DFT results

We ran ωB97X-D3(BJ) on the vapor-phase conversion of Ga(CH₃)₃ and Zn(C₂H₅)₂ into Ga(C₂H₅)(CH₃)₂ and Zn(C₂H₅)(CH₃) by exchange of ligands and found that its Ga-C distance (new bond, first product) is 1.98 Å, its MBO of the newly formed Ga–C bond in product 1 is 0.99, its Hirshfeld partial charge on the Ga atom of the first product is 0.51 e, its distance between the newly bonded Zn and C atoms in the second product is 1.94 Å, its second-product Mayer bond order for the newly created Zn–C bond is 1.01 and its Hirshfeld charge of the zinc atom in the second product is 0.48 e.
We ran ωB97X-D3(BJ) on the prereaction complex for gas-phase formation of Ga(NH₂NH)(CH₃)₂ and CH₄ from Ga(CH₃)₃ and N₂H₄ by protonolysis (singlet) and found that its gallium–carbon distance for the bond that the reaction cleaves is 2.00 Å, its Mayer bond order of the Ga–C bond broken in the reaction is 0.99, its hydrogen–nitrogen distance for the bond that the reaction cleaves is 1.01 Å, its Mayer bond order of the H–N bond broken in the reaction is 0.98, its distance between the Ga and N atoms that become bonded in the reaction is 2.18 Å and its Ga-N Mayer bond order (bond formed by the reaction) is 0.37.
We ran PBE0-D3(BJ) on gaseous [GaEtCl2]2 and found that its r(Ga-C) between the central atom and the ligand is 1.943 Å, its min. d(Ga-Cl) (central atom–ligand) is 2.138 Å, its d_max(Ga-Cl), center to ligand is 2.354 Å, its intrinsic atomic orbital (IAO) charge of the central Ga atom is 0.76 e, its net atomic charge of the central gallium atom by Bader partitioning is 1.49 e and its r(M···M) between the two central atoms is 3.319 Å.
We ran PBE0-D3(BJ) on gaseous Ga(iBu)Cl2 and found that its r(Ga-C) between the central atom and the ligand is 1.948 Å, its r(Ga-Cl) between the central atom and the ligand is 2.136 Å, its intrinsic atomic orbital (IAO) charge of the central Ga atom is 0.82 e and its net atomic charge of the central gallium atom by Bader partitioning is 1.46 e.